Calculated properties

intermetallic La5GaAl2 in I4/mcm, #140 / r2SCAN meta-GGA / EFG tensor eigenvalue V_zz for Ga: 0.33 ×10²¹ V/m² / η of the EFG at Ga: 0.00 / magnitude of e²qQ/h at the Ga site: 1.36 MHz / maximum gallium nuclear quadrupole resonance (NQR) frequency: 0.678 MHz / η of the EFG at Al: 0.38